Simulation summary

* RhLiP (space group P4/nmm): r²SCAN Drude plasma frequency 4.04 eV, r.m.s. Fermi speed 3.59 ×10⁵ m/s, product of resistivity and mean free path 13.2 ×10⁻¹⁶ Ω m², minimum plasma frequency 1.93 eV, Drude plasma energy (maximum over directions) 4.75 eV, figure of merit ρλ along the optimal transport axis 9.85 ×10⁻¹⁶ Ω m²
* AmFrTe2 (space group R-3m): r2SCAN+rVV10 Drude plasma frequency 1.60 eV, r.m.s. Fermi speed 2.29 ×10⁵ m/s, product of resistivity and mean free path 49.3 ×10⁻¹⁶ Ω m², minimum plasma frequency 0.59 eV, Drude plasma energy (maximum over directions) 1.91 eV, figure of merit ρλ along the optimal transport axis 35.9 ×10⁻¹⁶ Ω m²
* La2MgRh3P4 (space group P-4m2): r²SCAN Drude plasma frequency 3.94 eV, r.m.s. Fermi speed 5.59 ×10⁵ m/s, product of resistivity and mean free path 18.5 ×10⁻¹⁶ Ω m², minimum plasma frequency 2.50 eV, Drude plasma energy (maximum over directions) 4.49 eV, figure of merit ρλ along the optimal transport axis 14.5 ×10⁻¹⁶ Ω m²
* BiRhZr6 (space group Pm-3): r²SCAN Drude plasma frequency 3.05 eV, r.m.s. Fermi speed 2.60 ×10⁵ m/s, product of resistivity and mean free path 15.0 ×10⁻¹⁶ Ω m²
* Ni4AuSe8 (space group F-43m): r²SCAN Drude plasma frequency 2.54 eV, r.m.s. Fermi speed 2.82 ×10⁵ m/s, product of resistivity and mean free path 22.7 ×10⁻¹⁶ Ω m²
* Fe2Y2B2CN (space group P4mm): r²SCAN Drude plasma frequency 2.45 eV, r.m.s. Fermi speed 3.25 ×10⁵ m/s, product of resistivity and mean free path 30.3 ×10⁻¹⁶ Ω m², minimum plasma frequency 1.08 eV, Drude plasma energy (maximum over directions) 2.90 eV, figure of merit ρλ along the optimal transport axis 22.0 ×10⁻¹⁶ Ω m²
* Mg2PdAu (space group P4/mmm): r²SCAN Drude plasma frequency 7.77 eV, r.m.s. Fermi speed 11.4 ×10⁵ m/s, product of resistivity and mean free path 9.61 ×10⁻¹⁶ Ω m², minimum plasma frequency 7.53 eV, Drude plasma energy (maximum over directions) 7.89 eV, figure of merit ρλ along the optimal transport axis 9.37 ×10⁻¹⁶ Ω m²
* Rh4Ca3P4 (space group Immm): r²SCAN Drude plasma frequency 2.87 eV, r.m.s. Fermi speed 3.75 ×10⁵ m/s, product of resistivity and mean free path 24.3 ×10⁻¹⁶ Ω m², minimum plasma frequency 2.30 eV, Drude plasma energy (maximum over directions) 3.35 eV, figure of merit ρλ along the optimal transport axis 18.1 ×10⁻¹⁶ Ω m²
* PdBaGeSi2 (space group I4mm): r²SCAN Drude plasma frequency 4.86 eV, r.m.s. Fermi speed 7.55 ×10⁵ m/s, product of resistivity and mean free path 16.8 ×10⁻¹⁶ Ω m², minimum plasma frequency 3.54 eV, Drude plasma energy (maximum over directions) 5.40 eV, figure of merit ρλ along the optimal transport axis 14.2 ×10⁻¹⁶ Ω m²
* Al2Co15Y2 (space group R-3m): r²SCAN Drude plasma frequency 3.57 eV, r.m.s. Fermi speed 3.02 ×10⁵ m/s, product of resistivity and mean free path 15.7 ×10⁻¹⁶ Ω m², minimum plasma frequency 3.37 eV, Drude plasma energy (maximum over directions) 3.94 eV, figure of merit ρλ along the optimal transport axis 14.4 ×10⁻¹⁶ Ω m²
* Ga2Pt2LaSr (space group P-3m1): r²SCAN Drude plasma frequency 4.62 eV, r.m.s. Fermi speed 5.62 ×10⁵ m/s, product of resistivity and mean free path 14.2 ×10⁻¹⁶ Ω m², minimum plasma frequency 3.51 eV, Drude plasma energy (maximum over directions) 5.08 eV, figure of merit ρλ along the optimal transport axis 12.6 ×10⁻¹⁶ Ω m²
* IrLu3 (space group Pnma): r²SCAN Drude plasma frequency 2.23 eV, r.m.s. Fermi speed 2.63 ×10⁵ m/s, product of resistivity and mean free path 28.5 ×10⁻¹⁶ Ω m², minimum plasma frequency 2.08 eV, Drude plasma energy (maximum over directions) 2.34 eV, figure of merit ρλ along the optimal transport axis 27.1 ×10⁻¹⁶ Ω m²
* Ag2RhBa5 (space group C2/c): r²SCAN Drude plasma frequency 1.45 eV, r.m.s. Fermi speed 2.10 ×10⁵ m/s, product of resistivity and mean free path 52.7 ×10⁻¹⁶ Ω m², minimum plasma frequency 1.26 eV, Drude plasma energy (maximum over directions) 1.64 eV, figure of merit ρλ along the optimal transport axis 44.0 ×10⁻¹⁶ Ω m²
* Cu4PdSr2Sb3 (space group P-4m2): r²SCAN Drude plasma frequency 3.52 eV, r.m.s. Fermi speed 6.47 ×10⁵ m/s, product of resistivity and mean free path 27.5 ×10⁻¹⁶ Ω m², minimum plasma frequency 1.85 eV, Drude plasma energy (maximum over directions) 4.11 eV, figure of merit ρλ along the optimal transport axis 21.1 ×10⁻¹⁶ Ω m²
* InPdGd (space group P-62m): r²SCAN Drude plasma frequency 3.77 eV, r.m.s. Fermi speed 4.84 ×10⁵ m/s, product of resistivity and mean free path 18.3 ×10⁻¹⁶ Ω m², minimum plasma frequency 3.20 eV, Drude plasma energy (maximum over directions) 4.70 eV, figure of merit ρλ along the optimal transport axis 11.7 ×10⁻¹⁶ Ω m²
* Sr2FePdO6 (space group R-3): r2SCAN+U Drude plasma frequency 1.30 eV, r.m.s. Fermi speed 1.34 ×10⁵ m/s, product of resistivity and mean free path 42.3 ×10⁻¹⁶ Ω m², minimum plasma frequency 1.22 eV, Drude plasma energy (maximum over directions) 1.33 eV, figure of merit ρλ along the optimal transport axis 39.6 ×10⁻¹⁶ Ω m²